Calculated properties

| crystal | space group | theory | V/N [Å³ per atom] |
|---|---|---|---|
| trigonal AlAsGa₃N₃ | No. 156 | PET-OMAD-S (machine-learned potential) | 13.5 |
| trigonal Al₂AsGaSb₂ | No. 156 | PBE | 28.1 |
| As2SeTe2 | R3m | PET-OMat-S+D3(BJ) (machine-learned potential) | 25.5 |
| orthorhombic CoPrRhTl₄ | No. 62 | PBE | 22.7 |